First-principles data

Task: estimate the HSE12s result for CoCu2In2 (P3m1) (remark: doubtful).
Answer: net magnetic moment μ 0.39 μ_B/atom